{"compound": "Sc2GaAlN4", "space_group": "P3m1, #156", "method": "HSE06+BSE", "n(589 nm) with excitonic effects": 2.507}